DFT results

Compound  Symmetry  System  Method  Surface energy [J/m2]
Pu2Pt  Pnma  (001) surface, 9.2 Å film  DFT (LDA)  1.36